{"formula": "trigonal Ni₂Pt₇", "sg": "P3̄1m, trigonal", "case": "(112̄0)-oriented surface, film 9.4 angstroms in thickness", "xc": "r2SCAN", "density of electronic states g(E) within roughly 0.2 eV on either side of the Fermi level [states/eV per atom]": 0.905, "spin polarization P close to the Fermi level [%]": -24.28, "maximum local spin moment [μB]": 1.297}
{"formula": "tetragonal In₂Rh", "sg": "I4/mcm, tetragonal", "case": "(101)-oriented surface, film 10.7 angstroms in thickness", "xc": "PBEsol", "remark": "doubtful", "density of electronic states g(E) within roughly 0.2 eV on either side of the Fermi level [states/eV per atom]": 0.432}